When InBi [P4/nmm] is calculated with the RPA on two polymorphs (on r²SCAN's orbitals), the RPA total-energy difference with respect to the other phase (positive if this one is higher) is -6 meV/atom.